Sc4SbTe4 (space group C2/m, No. 12)
functional: Eliashberg theory (on r2SCAN's linear response, with PBEsol's spin-orbit correction)
Sommerfeld coefficient γ (r2SCAN, SOC-corrected where applicable): 7.93 mJ/(mol K²)
T_c (anisotropic Eliashberg, r2SCAN, any SOC correction included): 0.0 K
λ: 0.18
r2SCAN-based isotropic Migdal–Eliashberg critical temperature corrected for spin-orbit interaction where applicable: 0.0 K
λ⟨ω²⟩ (r2SCAN, with any SOC correction): 67 meV²
logarithmic moment ω_log of the Eliashberg spectral function at the r2SCAN level, after any spin-orbit correction: 15.9 meV

La6TbSe8 (space group Fm-3m)
functional: r2SCAN+rVV10
remark: 4f moments left out
net magnetic moment μ: 0.00 μ_B/atom

WO3 (space group P4/nmm)
functional: r2SCAN
mass per unit volume: 6.89 g/cc
energy relative to competing phases: 10 meV per atom
experiment: WO3 (P21/c): density 7.27 g/cm³

Cu3K2Ge5O14 (space group P-1, No. 2)
functional: Meep, on r2SCAN+U with the gap of HSE06
extinction ratio of the wire-grid polariser at a wavelength of 365 nm: 0.0 dB
transmission of the wire grid at 365 nm: 96 %

BiSr4O7 (space group P2_1, No. 4)
functional: r2SCAN
mass per unit volume: 5.75 g/cc
energy relative to competing phases: 52 meV per atom
atomisation energy per atom: 4.78 eV/atom

Co2YB2C (space group I4/mmm, No. 139)
functional: r2SCAN
highest magnetic moment on any atom: 1.03 Bohr magnetons
net magnetization: 0.00 T
magnitude of the spin polarisation of the Fermi-level density of states: 0.00 %
lowest energy among non-FM spin configurations, referenced to FM: -38 meV per magnetic atom

CoTiGe (space group P-62m, No. 189)
functional: r2SCAN+DMFT at 600 K with a fixed double counting
sensitivity of the electrical resistivity to a factor-of-ten decrease in the assumed scattering rate: 71 %

TiCrC2 (space group P63/mmc), (10-10) surface
functional: r2SCAN
E_vac − E_F: 4.23 eV